DFT results

formula	space group	case	functional	remark	result
ZrTiNi<sub>2</sub>Ge<sub>2</sub>	R3m	-	LDA	-	theoretical band gap 0.64 eV
YCo2Ga2	I4/mmm	Ta substituting for Y, 1 in 5	r2SCAN+rVV10	-	energy of substitution 2.81 eV
PbFe<sub>2</sub>P<sub>4</sub>O<sub>14</sub>	P-1	-	GW (G0W0@r2SCAN)	not the ground state	theoretical maximum bandgap in the neighbourhood of the Fermi energy 4.250 eV; theoretical E<sub>gap</sub> (HOMO-LUMO) 4.250 eV
(100)-oriented RuCoNi surface	C2/m	10.5 Å film	r2SCAN	-	average distance from each atom to its closest neighbor 2.475 angstrom; film thickness measured between the outermost atomic centers 8.668 angstrom; minimum atomic pair distance r<sub>min</sub> 2.422 angstrom